Computed values

Compound; Symmetry; Method; Result
Ba2CoF6; C2/m; r²SCAN+U; "EFG V_zz (Ba) 5.62 ×10²¹ V/m²; Ba quadrupolar asymmetry parameter η_Q 0.69; Ba quadrupolar coupling constant C_Q (absolute value) 32.1 MHz; highest nuclear quadrupole resonance frequency of barium 17.3 MHz; EFG V_zz (Co) 11.0 ×10²¹ V/m²; Co quadrupolar asymmetry parameter η_Q 0.01"
Ir3NpCa2; R-3m; r2SCAN; "EFG V_zz (Ca) 0.11 ×10²¹ V/m²; Ca quadrupolar asymmetry parameter η_Q 0.00; Ca quadrupolar coupling constant C_Q (absolute value) 0.105 MHz; highest nuclear quadrupole resonance frequency of calcium 0.023 MHz"
BiCuS; Pnma; r2SCAN; "EFG V_zz (Bi) 74.3 ×10²¹ V/m²; Bi quadrupolar asymmetry parameter η_Q 0.11; Bi quadrupolar coupling constant C_Q (absolute value) 758 MHz; highest nuclear quadrupole resonance frequency of bismuth 126 MHz; EFG V_zz (Cu) 10.8 ×10²¹ V/m²; Cu quadrupolar asymmetry parameter η_Q 0.13"
Nb2SnC (niobium tin carbide); C2/m; r2SCAN; "EFG V_zz (Nb) 1.33 ×10²¹ V/m²; Nb quadrupolar asymmetry parameter η_Q 0.15; Nb quadrupolar coupling constant C_Q (absolute value) 10.3 MHz; highest nuclear quadrupole resonance frequency of niobium 1.71 MHz; EFG V_zz (Sn) -29.1 ×10²¹ V/m²; Sn quadrupolar asymmetry parameter η_Q 0.45"